The (100) surface of CoPt2 (space group I4/mmm) (6.7 Å film) was studied in DFT (PBEsol), where its density of states within about 0.2 eV of the Fermi level equals 1.140 states/eV per atom, its spin polarisation near the Fermi level equals -43.76 % and its largest spin moment on one atom equals 2.096 μB.
Within mBEEF, PdRhTi₄ (space group P4/mmm) is found to have a density of states within about 0.4 eV of the Fermi level of 0.652 states/eV per atom.
Within optPBE-vdW, an Au_{Ti}⁰ center in Au₃Pd₄Ti (space group I4/mmm) (32 atoms per supercell) is found to have a density of states within about 0.4 eV of the Fermi level of 0.498 states/eV per atom.
The (010) surface of In2ZrF6 (space group C2/m) (7.7 Å film) was studied in HSE12s, where its theoretical band gap equals 4.12 eV.
Within DFT (r2SCAN), a N_{S} center in GdKS₂ (space group R3̄m) (dopant: N, 7.14%) is found to have a net spin moment of the cell of 48 μB and a largest spin moment on one atom of 7.002 μB.
ordered Mg₀.₄Cd₀.₂Zn₀.₄Te (space group I4̄m2) was studied in DFT (r2SCAN), where its hole mass (harmonic mean over directions) equals 0.354 m_e.
Within hybrid DFT (HSE06), Ca₂GaInNP (space group Imm2) is found to have a density of states within about 0.4 eV of the Fermi level of 0.143 states/eV per atom.
Experimentally, undoped GeO2 (rutile, P42/mnm) has a band gap of 4.68 eV. Bi substituting for Ge in GeO2 (space group Ama2) (1 in 12) was studied in hybrid DFT (HSE06), where its theoretical widest gap near the Fermi level equals 2.395 eV, its theoretical gap between filled and empty levels equals 1.720 eV, its net spin moment of the cell equals 1 μB and its largest spin moment on one atom equals 0.291 μB.
The (10-10) surface of V2CrB6 (space group P6/mmm) (17.8 Å film) was studied in PBEsol+DMFT, where its largest lasting moment of a d shell in the paramagnet equals 0.766 μB, its largest instantaneous moment of a d shell equals 2.025 μB and its mass enhancement of the quasiparticles equals 1.488.
A S_{Te} center in ordered ScTe₀.₅Se₀.₅ (space group P6₃/mmc) (1 in every 8 substituted) was studied in DFT (r2SCAN), where its density of states within about 0.4 eV of the Fermi level equals 0.484 states/eV per atom.
Within hybrid DFT (HSE06), a Ti_{Hf} center in tetragonal perovskite strontium hafnium oxide (1 in every 6 substituted) (remark: doubtful: it includes the strain energy of another functional's geometry) is found to have a substitution energy of 1.31 eV.
Within PET-MAD-S 1.6 (machine-learned potential), a V_{Cu}⁰ center (site 5 of 6) in Cu₃Pt₂ (space group Pm) (supercell of 30 atoms, under copper-rich conditions) is found to have a defect formation energy of 1.37 eV.